Computed values

When the (0001) surface plane of HgAs2O6 (P-31m) is calculated with HSE06, with the vacuum from r2SCAN+rVV10, the ionisation energy by HSE06 is 7.23 eV and the electron affinity by HSE06 is 4.59 eV.
When Fe7AlB6 (Pmma) is calculated with r²SCAN, the largest atomic moment is 2.86 μB, the magnetisation is 1.34 T, the size of the spin polarisation at Fermi level is 23 % and the lead of parallel spins over the best other order is 6 meV per magnetic atom.
We ran LDA on Sc3Hf2TiC4 (P-3m1) and found that its net magnetic moment is 0.00 μB/atom.
We ran r2SCAN+rVV10 on Ba2MgCl6 (P-3) and found that its formation energy is -2.75 eV/atom.